RPBE run on Ge_2Si≡Ge• centre near the interface of SiO2 on relaxed Si0.25Ge0.75(001), 0.5 Å into the Si0.25Ge0.75 from interface 2, total charge 0, reaction: Ge• + HCl → Ge-Cl + H (remark: one path at one site in one model; the released atom ends up bonded, not free; more than one step, with one saddle converged; not checked against measurements) finished: transition-state energy, E_TS, with the bare neutral dangling bond and HCl in the gas phase as the energy zero = 1.55 eV
harmonic transition-state theory on optB88-vdW//rev-vdW-DF2 run on Ni(tmeda)Cl2* + AlCl2* → Ni(tmeda)Cl* + AlCl3* on the Al-terminated Ni2Al3(10-11) surface, tmeda: tetramethylethylenediamine (remark: the same calculation in rev-vdW-DF2 missed its lab check on barriers) finished: common logarithm of the rate constant of the forward reaction in s⁻¹ per site, at 200 °C and unit coverages = 10.1, common logarithm of the rate constant of the forward reaction in s⁻¹ per site, at 300 °C and unit coverages = 10.5, common logarithm of the rate constant of the forward reaction in s⁻¹ per site, at 400 °C and unit coverages = 10.8, log10 of the reverse rate constant in s⁻¹ at 300 °C, per site at unit coverages = 4.7
hybrid DFT (HSE06) run on Al2O3 film on the Ge(001) substrate, Ge atom (bonded to 1 N at 1.92 Å and 3 Ge at 2.49 to 2.57 Å; bonded to the added N; 1.8 Å into the Ge from the interface) at a Ge dangling bond (backed by three Ge) with N in place of the Ge (charge -2; 1.2 Å into the Ge from the interface) in a stack (remark: one small model of the interface) finished: IAO partial charge on Ge in the ground state = 0.29 e
transition-state theory with Eckart tunneling on ωB97M-V//ωB97X-D3(BJ) run on abstraction reaction O + Co(acac)2 → OH + Co(CH3C(O)CHC(CH2)O)(acac) (gas phase), acac: acetylacetonate (remark: not checked against measurements; the pair may be trapped as a complex) finished: log10 of the rate constant in cm³ molecule⁻¹ s⁻¹ (100 °C, sextet path, high-pressure limit) = -15.2, log10 of the rate constant in cm³ molecule⁻¹ s⁻¹ (200 °C, sextet path, high-pressure limit) = -14.7, log10 of the rate constant in cm³ molecule⁻¹ s⁻¹ (300 °C, sextet path, high-pressure limit) = -14.3, log10 of the rate constant in cm³ molecule⁻¹ s⁻¹ (400 °C, sextet path, high-pressure limit) = -14.0